First-principles data

| formula | space group | theory | result |
|---|---|---|---|
| trigonal SrRhSbO₆ | P312 | DFT (r2SCAN) | energy above hull 82 meV/atom; cohesive energy 4.65 eV/atom; density 5.30 g/cm³; formation energy with spin-orbit coupling -1.662 eV/atom |
| orthorhombic LiAmTi₂O₆ | Pmc2₁ | DFT (r2SCAN) | quadrupole coupling size (Ti) 14.8 MHz; highest NQR line (Ti) 3.08 MHz |
| C9H11AlN2 | C2/m | r2SCAN+rVV10 | electron density of states mass 7.7 m_e; effective density of conduction states at 300 K 5.3e+20 per cm³; distance to the next conduction band 0.10 eV; hole mass 2.0 m_e; hole density of states mass 2.0 m_e; effective density of valence states at 300 K 7e+19 per cm³ |
| rhombohedral Y₃Ni₂Al₇ | R3̄m | DFT (r2SCAN) | mean Bader basin volume (Y) 16.6 Å³; mean Bader basin volume (Ni) 24.7 Å³; mean Bader basin volume (Al) 16.6 Å³ |